compound, symmetry, functional, remark, result
AuCu2Li, "I-4m2, No. 119", N12-SX, -, density of states within about 0.2 eV of the Fermi level 0.205 states/eV per atom; mean Fermi velocity 12.16 10⁵ m/s
Mn4Co5, "I4/mmm, No. 139", optB88-vdW, -, density of states within about 0.2 eV of the Fermi level 1.007 states/eV per atom; spin polarisation near the Fermi level 18.34 %; largest spin moment on one atom 2.980 μB
Ta5CN4, "R-3m, No. 166", DFT (PBEsol), doubtful, density of states within about 0.2 eV of the Fermi level 0.411 states/eV per atom
PuZn2, "P6/mmm, No. 191", r2SCAN+SOC, -, "density of states within about 0.2 eV of the Fermi level 0.696 states/eV per atom; largest spin moment on one atom 5.206 μB; largest orbital moment on one atom, in size 1.227 μB"